Calculated properties

We ran optB88-vdW//rev-vdW-DF2 on the surface reaction N(CH3)2(ads) + NH3(ads) → HN(CH3)2(ads) + NH2(ads) on Mo(111) (remark: the same calculation in rev-vdW-DF2 missed its lab check) and found that its activation barrier from the separately adsorbed reactants is 0.66 eV.